Relaxed structures from a DFT study of the etch step (*C)3CH + H(g) → (*C)2CH2 + *C• (H• breaking the C-C back bond) on diamond(111), with one H on each top C atom

They can include metastable forms, forms that only their symmetry keeps from distorting, and reference structures, such as a clean host or a free molecule. Many lattices were held, and may come from another functional. Learned potentials proposed many of the starting structures, and made any amorphous part.

A slab (96 C and 33 H atoms, net moment 1 μB), relaxed in r2SCAN+rVV10 with the first 48 atoms held:
129
Lattice="10.0616 0 0 -5.0308 8.7136 0 0 0 22.5" pbc="T T F"
H 1.258 0.726 6
H 3.773 0.726 6
H 6.288 0.726 6
H 8.804 0.726 6
H 0 2.905 6
H 2.515 2.905 6
H 5.031 2.905 6
H 7.546 2.905 6
H -1.258 5.083 6
H 1.258 5.083 6
H 3.773 5.083 6
H 6.288 5.083 6
H -2.515 7.261 6
H 0 7.261 6
H 2.515 7.261 6
H 5.031 7.261 6
C 1.258 0.726 7.101
C 3.773 0.726 7.101
C 6.288 0.726 7.101
C 8.804 0.726 7.101
C 0 2.905 7.101
C 2.515 2.905 7.101
C 5.031 2.905 7.101
C 7.546 2.905 7.101
C -1.258 5.083 7.101
C 1.258 5.083 7.101
C 3.773 5.083 7.101
C 6.288 5.083 7.101
C -2.515 7.261 7.101
C 0 7.261 7.101
C 2.515 7.261 7.101
C 5.031 7.261 7.101
C 0 0 7.615
C 2.515 0 7.615
C 5.031 0 7.615
C 7.546 0 7.615
C -1.258 2.178 7.615
C 1.258 2.178 7.615
C 3.773 2.178 7.615
C 6.288 2.178 7.615
C -2.515 4.357 7.615
C 0 4.357 7.615
C 2.515 4.357 7.615
C 5.031 4.357 7.615
C -3.773 6.535 7.615
C -1.258 6.535 7.615
C 1.258 6.535 7.615
C 3.773 6.535 7.615
C 0 0 9.154
C 2.516 0 9.154
C 5.031 0 9.154
C 7.546 0 9.154
C -1.258 2.179 9.154
C 1.258 2.179 9.154
C 3.773 2.179 9.154
C 6.289 2.178 9.154
C -2.515 4.357 9.154
C 0 4.357 9.154
C 2.515 4.357 9.155
C 5.031 4.357 9.154
C -3.773 6.535 9.154
C -1.258 6.535 9.154
C 1.258 6.535 9.154
C 3.773 6.535 9.154
C 0 1.452 9.666
C 2.515 1.453 9.667
C 5.031 1.452 9.666
C 7.546 1.452 9.666
C -1.258 3.631 9.666
C 1.258 3.631 9.666
C 3.773 3.631 9.667
C 6.289 3.631 9.666
C -2.515 5.809 9.666
C 0 5.809 9.664
C 2.516 5.809 9.664
C 5.031 5.809 9.666
C -3.773 7.988 9.666
C -1.258 7.987 9.666
C 1.258 7.988 9.666
C 3.773 7.987 9.666
C 0 1.453 11.214
C 2.515 1.453 11.214
C 5.031 1.452 11.213
C 7.546 1.452 11.213
C -1.258 3.631 11.214
C 1.258 3.631 11.217
C 3.773 3.631 11.214
C 6.289 3.631 11.213
C -2.515 5.809 11.213
C 0 5.809 11.213
C 2.515 5.809 11.215
C 5.031 5.809 11.213
C -3.773 7.987 11.213
C -1.258 7.987 11.214
C 1.258 7.987 11.213
C 3.773 7.987 11.213
C 1.258 0.726 11.701
C 3.773 0.726 11.701
C 6.289 0.726 11.701
C 8.804 0.726 11.701
C -0.001 2.904 11.703
C 2.516 2.905 11.703
C 5.031 2.905 11.7
C 7.546 2.905 11.7
C -1.257 5.083 11.701
C 1.257 5.084 11.69
C 3.773 5.083 11.701
C 6.289 5.083 11.7
C -2.515 7.261 11.701
C 0 7.261 11.7
C 2.515 7.262 11.701
C 5.031 7.261 11.7
H 1.258 0.726 12.807
H 3.773 0.727 12.807
H 6.288 0.723 12.807
H 8.804 0.727 12.807
H -0.001 2.906 12.809
H 2.515 2.906 12.81
H 5.032 2.904 12.806
H 7.546 2.905 12.806
H -1.254 5.083 12.808
H 1.249 5.092 12.815
H 3.772 5.083 12.808
H 6.289 5.083 12.805
H -2.513 7.259 12.807
H 0 7.259 12.807
H 2.515 7.261 12.807
H 5.033 7.261 12.806
H 1.014 5.516 14.379

A slab (96 C and 33 H atoms, net moment 1 μB), relaxed in r2SCAN+rVV10 with the first 48 atoms held:
129
Lattice="10.0616 0 0 -5.0308 8.7136 0 0 0 22.5" pbc="T T F"
H 1.258 0.726 6
H 3.773 0.726 6
H 6.288 0.726 6
H 8.804 0.726 6
H 0 2.905 6
H 2.515 2.905 6
H 5.031 2.905 6
H 7.546 2.905 6
H -1.258 5.083 6
H 1.258 5.083 6
H 3.773 5.083 6
H 6.288 5.083 6
H -2.515 7.261 6
H 0 7.261 6
H 2.515 7.261 6
H 5.031 7.261 6
C 1.258 0.726 7.101
C 3.773 0.726 7.101
C 6.288 0.726 7.101
C 8.804 0.726 7.101
C 0 2.905 7.101
C 2.515 2.905 7.101
C 5.031 2.905 7.101
C 7.546 2.905 7.101
C -1.258 5.083 7.101
C 1.258 5.083 7.101
C 3.773 5.083 7.101
C 6.288 5.083 7.101
C -2.515 7.261 7.101
C 0 7.261 7.101
C 2.515 7.261 7.101
C 5.031 7.261 7.101
C 0 0 7.615
C 2.515 0 7.615
C 5.031 0 7.615
C 7.546 0 7.615
C -1.258 2.178 7.615
C 1.258 2.178 7.615
C 3.773 2.178 7.615
C 6.288 2.178 7.615
C -2.515 4.357 7.615
C 0 4.357 7.615
C 2.515 4.357 7.615
C 5.031 4.357 7.615
C -3.773 6.535 7.615
C -1.258 6.535 7.615
C 1.258 6.535 7.615
C 3.773 6.535 7.615
C 0 0 9.154
C 2.515 0 9.154
C 5.031 0 9.154
C 7.546 0 9.154
C -1.258 2.178 9.154
C 1.258 2.178 9.154
C 3.773 2.178 9.154
C 6.289 2.179 9.154
C -2.515 4.357 9.154
C 0 4.357 9.154
C 2.516 4.357 9.154
C 5.031 4.357 9.154
C -3.773 6.535 9.154
C -1.258 6.535 9.154
C 1.258 6.535 9.154
C 3.773 6.535 9.154
C 0 1.452 9.666
C 2.516 1.452 9.666
C 5.031 1.452 9.666
C 7.546 1.452 9.666
C -1.258 3.631 9.666
C 1.258 3.631 9.664
C 3.773 3.631 9.666
C 6.289 3.631 9.666
C -2.515 5.809 9.666
C 0 5.809 9.666
C 2.515 5.809 9.666
C 5.031 5.809 9.667
C -3.773 7.987 9.667
C -1.258 7.987 9.667
C 1.258 7.987 9.666
C 3.773 7.987 9.667
C 0 1.452 11.214
C 2.516 1.452 11.214
C 5.031 1.452 11.214
C 7.546 1.452 11.214
C -1.258 3.631 11.214
C 1.258 3.631 11.212
C 3.773 3.631 11.214
C 6.288 3.631 11.213
C -2.515 5.809 11.214
C 0 5.809 11.214
C 2.515 5.809 11.214
C 5.031 5.809 11.214
C -3.773 7.988 11.214
C -1.258 7.987 11.214
C 1.258 7.987 11.214
C 3.773 7.987 11.214
C 1.258 0.726 11.701
C 3.773 0.726 11.701
C 6.289 0.726 11.701
C 8.804 0.726 11.701
C 0.001 2.905 11.698
C 2.515 2.905 11.699
C 5.031 2.905 11.701
C 7.546 2.904 11.701
C -1.257 5.083 11.701
C 1.258 5.082 11.698
C 3.773 5.083 11.702
C 6.289 5.083 11.701
C -2.515 7.261 11.701
C 0 7.261 11.701
C 2.515 7.261 11.701
C 5.031 7.261 11.702
H 1.258 0.727 12.808
H 3.773 0.727 12.808
H 6.288 0.726 12.807
H 8.804 0.727 12.808
H 0.006 2.91 12.807
H 2.51 2.908 12.807
H 5.031 2.904 12.807
H 7.545 2.904 12.807
H -1.256 5.082 12.807
H 1.256 5.075 12.807
H 3.771 5.082 12.808
H 6.289 5.082 12.807
H -2.515 7.261 12.807
H 0 7.262 12.808
H 2.515 7.261 12.808
H 5.031 7.262 12.808
H 1.009 3.766 14.521

A slab (96 C and 33 H atoms, net moment 1 μB), relaxed in r2SCAN+rVV10 with the first 48 atoms held:
129
Lattice="10.0616 0 0 -5.0308 8.7136 0 0 0 22.5" pbc="T T F"
H 1.258 0.726 6
H 3.773 0.726 6
H 6.288 0.726 6
H 8.804 0.726 6
H 0 2.905 6
H 2.515 2.905 6
H 5.031 2.905 6
H 7.546 2.905 6
H -1.258 5.083 6
H 1.258 5.083 6
H 3.773 5.083 6
H 6.288 5.083 6
H -2.515 7.261 6
H 0 7.261 6
H 2.515 7.261 6
H 5.031 7.261 6
C 1.258 0.726 7.101
C 3.773 0.726 7.101
C 6.288 0.726 7.101
C 8.804 0.726 7.101
C 0 2.905 7.101
C 2.515 2.905 7.101
C 5.031 2.905 7.101
C 7.546 2.905 7.101
C -1.258 5.083 7.101
C 1.258 5.083 7.101
C 3.773 5.083 7.101
C 6.288 5.083 7.101
C -2.515 7.261 7.101
C 0 7.261 7.101
C 2.515 7.261 7.101
C 5.031 7.261 7.101
C 0 0 7.615
C 2.515 0 7.615
C 5.031 0 7.615
C 7.546 0 7.615
C -1.258 2.178 7.615
C 1.258 2.178 7.615
C 3.773 2.178 7.615
C 6.288 2.178 7.615
C -2.515 4.357 7.615
C 0 4.357 7.615
C 2.515 4.357 7.615
C 5.031 4.357 7.615
C -3.773 6.535 7.615
C -1.258 6.535 7.615
C 1.258 6.535 7.615
C 3.773 6.535 7.615
C 2.514 0.001 9.143
C -1.271 6.543 9.127
C 6.287 6.536 9.143
C 0 0 9.155
C -1.255 2.178 9.155
C 1.26 2.185 9.168
C 3.776 2.177 9.151
C 6.292 2.176 9.152
C -2.513 4.356 9.151
C 0.003 4.359 9.164
C 2.516 4.357 9.174
C 5.034 4.355 9.151
C 1.258 6.532 9.164
C 3.769 6.53 9.168
C 0.002 8.712 9.151
C 2.517 8.711 9.155
C -0.014 5.817 9.644
C 2.519 1.447 9.656
C 5.035 1.449 9.662
C 0.002 1.454 9.671
C 7.55 1.45 9.667
C -1.252 3.63 9.669
C 1.265 3.648 9.709
C 3.78 3.627 9.669
C 6.293 3.628 9.662
C -2.521 5.81 9.653
C 2.504 5.795 9.709
C 5.037 5.809 9.656
C -3.773 7.987 9.659
C -1.262 7.992 9.654
C 1.261 7.983 9.669
C 3.773 7.984 9.671
C -0.186 5.917 11.099
C 2.532 1.427 11.189
C 5.04 1.444 11.208
C 7.553 1.449 11.215
C 0.005 1.451 11.219
C -1.247 3.634 11.215
C 3.799 3.616 11.214
C 6.3 3.627 11.207
C -2.533 5.81 11.2
C 5.061 5.808 11.189
C -3.773 7.987 11.206
C -1.267 8.002 11.2
C 1.26 7.976 11.215
C 3.777 7.984 11.219
C 1.297 3.602 11.298
C 2.56 5.79 11.298
C 1.266 0.72 11.693
C 3.777 0.719 11.687
C 6.293 0.718 11.7
C 8.81 0.722 11.704
C 2.554 2.835 11.696
C 0.008 2.901 11.729
C 5.05 2.893 11.696
C 7.556 2.905 11.699
C -1.274 5.098 11.675
C 3.853 5.085 11.696
C 6.297 5.083 11.687
C -2.519 7.263 11.691
C -0.021 7.268 11.675
C 2.523 7.256 11.729
C 5.04 7.257 11.692
C 1.579 4.898 12.084
H 0.754 5.374 12.588
H 1.28 0.721 12.799
H 3.767 0.719 12.794
H 6.288 0.722 12.806
H 8.809 0.723 12.81
H 2.585 2.771 12.797
H -0.032 2.877 12.834
H 5.051 2.893 12.802
H 7.55 2.907 12.806
H -1.248 5.128 12.782
H 3.924 5.09 12.797
H 6.292 5.091 12.793
H -0.034 7.231 12.782
H 5.046 7.244 12.799
H -2.516 7.262 12.798
H 2.523 7.303 12.834
H 2.146 4.571 12.974

A slab (96 C and 33 H atoms, net moment 1 μB), relaxed in r2SCAN+rVV10 with the first 48 atoms held:
129
Lattice="10.0616 0 0 -5.0308 8.7136 0 0 0 22.5" pbc="T T F"
H 1.258 0.726 6
H 3.773 0.726 6
H 6.288 0.726 6
H 8.804 0.726 6
H 0 2.904 6
H 2.515 2.904 6
H 5.031 2.904 6
H 7.546 2.904 6
H -1.258 5.083 6
H 1.258 5.083 6
H 3.773 5.083 6
H 6.288 5.083 6
H -2.515 7.261 6
H 0 7.261 6
H 2.515 7.261 6
H 5.031 7.261 6
C 1.258 0.726 7.101
C 3.773 0.726 7.101
C 6.288 0.726 7.101
C 8.804 0.726 7.101
C 0 2.904 7.101
C 2.515 2.904 7.101
C 5.031 2.904 7.101
C 7.546 2.904 7.101
C -1.258 5.083 7.101
C 1.258 5.083 7.101
C 3.773 5.083 7.101
C 6.288 5.083 7.101
C -2.515 7.261 7.101
C 0 7.261 7.101
C 2.515 7.261 7.101
C 5.031 7.261 7.101
C 0 0 7.614
C 2.515 0 7.614
C 5.031 0 7.614
C 7.546 0 7.614
C -1.258 2.178 7.614
C 1.258 2.178 7.614
C 3.773 2.178 7.614
C 6.288 2.178 7.614
C -2.515 4.357 7.614
C 0 4.357 7.614
C 2.515 4.357 7.614
C 5.031 4.357 7.614
C -3.773 6.535 7.614
C -1.258 6.535 7.614
C 1.258 6.535 7.614
C 3.773 6.535 7.614
C 1.258 2.162 9.127
C -2.515 8.711 9.143
C 5.031 8.711 9.143
C 5.031 0.003 9.15
C 7.546 0.004 9.15
C -1.258 2.18 9.151
C 3.773 2.18 9.151
C 6.288 2.182 9.152
C -2.514 4.359 9.155
C 0.003 4.358 9.163
C 2.512 4.358 9.163
C 5.029 4.359 9.155
C -3.773 6.535 9.155
C -1.251 6.533 9.167
C 1.258 6.536 9.174
C 3.767 6.533 9.167
C 1.258 3.614 9.644
C -0.002 1.446 9.653
C 2.517 1.446 9.653
C 5.031 1.457 9.662
C 7.546 1.458 9.662
C -1.255 3.635 9.668
C 3.77 3.635 9.668
C 6.288 3.635 9.667
C -2.513 5.81 9.671
C 0.018 5.807 9.708
C 2.497 5.807 9.708
C 5.028 5.81 9.671
C -3.773 7.987 9.659
C -1.261 7.993 9.656
C 1.258 7.995 9.669
C 3.776 7.993 9.656
C 1.257 3.415 11.098
C -0.008 1.436 11.199
C 2.523 1.436 11.2
C 5.028 1.464 11.207
C 7.549 1.464 11.207
C -1.249 3.638 11.214
C 3.764 3.639 11.214
C 6.288 3.638 11.214
C -2.514 5.813 11.219
C 5.029 5.813 11.219
C -3.773 7.987 11.206
C -1.272 8.013 11.189
C 1.258 8.017 11.215
C 3.787 8.013 11.189
C -0.006 5.857 11.297
C 2.521 5.857 11.297
C 1.258 0.721 11.691
C 3.769 0.733 11.687
C 6.288 0.748 11.696
C 8.808 0.733 11.687
C 0.005 2.883 11.675
C 2.51 2.884 11.675
C 5.026 2.913 11.699
C 7.551 2.913 11.699
C -1.257 5.091 11.728
C 3.772 5.092 11.728
C 6.289 5.09 11.704
C -2.516 7.271 11.693
C -0.041 7.328 11.696
C 2.556 7.329 11.696
C 5.031 7.271 11.693
C 1.258 5.452 12.081
H 1.258 4.498 12.58
H 1.257 0.725 12.797
H 3.764 0.724 12.794
H 6.288 0.75 12.803
H 8.813 0.724 12.794
H 0.045 2.891 12.782
H 2.47 2.892 12.782
H 5.026 2.906 12.806
H 7.55 2.906 12.806
H -1.298 5.069 12.834
H 3.813 5.069 12.834
H 6.289 5.088 12.81
H -2.508 7.282 12.799
H 5.023 7.283 12.799
H -0.082 7.385 12.797
H 2.597 7.386 12.797
H 1.258 6.103 12.972

A slab (96 C and 33 H atoms, net moment 1 μB), relaxed in r2SCAN+rVV10 with the first 48 atoms held:
129
Lattice="10.0616 0 0 -5.0308 8.7136 0 0 0 22.5" pbc="T T F"
H 1.258 0.726 6
H 3.773 0.726 6
H 6.288 0.726 6
H 8.804 0.726 6
H 0 2.905 6
H 2.515 2.905 6
H 5.031 2.905 6
H 7.546 2.905 6
H -1.258 5.083 6
H 1.258 5.083 6
H 3.773 5.083 6
H 6.288 5.083 6
H -2.515 7.261 6
H 0 7.261 6
H 2.515 7.261 6
H 5.031 7.261 6
C 1.258 0.726 7.101
C 3.773 0.726 7.101
C 6.288 0.726 7.101
C 8.804 0.726 7.101
C 0 2.905 7.101
C 2.515 2.905 7.101
C 5.031 2.905 7.101
C 7.546 2.905 7.101
C -1.258 5.083 7.101
C 1.258 5.083 7.101
C 3.773 5.083 7.101
C 6.288 5.083 7.101
C -2.515 7.261 7.101
C 0 7.261 7.101
C 2.515 7.261 7.101
C 5.031 7.261 7.101
C 0 0 7.615
C 2.515 0 7.615
C 5.031 0 7.615
C 7.546 0 7.615
C -1.258 2.178 7.615
C 1.258 2.178 7.615
C 3.773 2.178 7.615
C 6.288 2.178 7.615
C -2.515 4.357 7.615
C 0 4.357 7.615
C 2.515 4.357 7.615
C 5.031 4.357 7.615
C -3.773 6.535 7.615
C -1.258 6.535 7.615
C 1.258 6.535 7.615
C 3.773 6.535 7.615
C 0.002 0.001 9.144
C -3.771 6.536 9.143
C 3.788 6.543 9.128
C 2.516 0 9.155
C 1.256 2.185 9.168
C 3.77 2.178 9.155
C 6.285 2.176 9.152
C 8.801 2.176 9.151
C -0.001 4.356 9.174
C 2.513 4.359 9.164
C 5.029 4.356 9.151
C 7.543 4.355 9.151
C -1.253 6.53 9.168
C 1.258 6.532 9.164
C -0.001 8.711 9.155
C 2.513 8.712 9.151
C 2.53 5.817 9.644
C -0.003 1.447 9.656
C 7.542 1.449 9.662
C 2.513 1.454 9.671
C 5.027 1.45 9.667
C -1.264 3.627 9.669
C 1.251 3.647 9.709
C 3.768 3.631 9.669
C 6.284 3.628 9.662
C -2.521 5.809 9.656
C 0.011 5.794 9.709
C 5.037 5.811 9.654
C -3.773 7.988 9.66
C -1.257 7.984 9.671
C 1.255 7.983 9.668
C 3.778 7.992 9.653
C 2.703 5.918 11.099
C -0.016 1.427 11.19
C 5.025 1.448 11.215
C 7.537 1.444 11.207
C 2.511 1.452 11.219
C -1.283 3.616 11.215
C 3.762 3.634 11.214
C 6.277 3.627 11.207
C -2.545 5.808 11.19
C 5.049 5.811 11.2
C -3.773 7.988 11.207
C -1.261 7.983 11.219
C 1.255 7.976 11.214
C 3.784 8.003 11.199
C 1.218 3.601 11.296
C -0.045 5.789 11.296
C 1.25 0.721 11.693
C 3.767 0.722 11.704
C 6.284 0.717 11.7
C 8.8 0.719 11.687
C -0.038 2.835 11.696
C 2.508 2.901 11.729
C 5.021 2.905 11.7
C 7.527 2.893 11.697
C -1.336 5.084 11.697
C 3.789 5.098 11.675
C 6.281 5.083 11.687
C -2.524 7.257 11.693
C -0.007 7.256 11.729
C 2.537 7.268 11.674
C 5.035 7.264 11.691
C 0.938 4.898 12.079
H 1.767 5.377 12.571
H 1.235 0.722 12.799
H 3.768 0.724 12.81
H 6.289 0.72 12.806
H 8.809 0.718 12.794
H -0.067 2.771 12.797
H 2.547 2.876 12.834
H 5.027 2.908 12.806
H 7.526 2.893 12.803
H -1.406 5.091 12.797
H 3.763 5.129 12.782
H 6.286 5.09 12.794
H -2.531 7.243 12.799
H 2.551 7.23 12.781
H -0.007 7.301 12.834
H 5.031 7.263 12.798
H 0.379 4.574 12.974
